DFT results

formula; case; functional; substitution energy E_sub [eV]
rhombohedral Mn₅Al₈; Pd dopant on a Mn site (Pd_{Mn}) (next to 6 Al and 6 Mn), 1-in-10 replacement; SevenNet-l3i5 (machine-learned potential); -0.44
2H-WTe₂; Ce dopant on a W site (Ce_{W}), 1-in-8 replacement; r2SCAN+rVV10; -0.98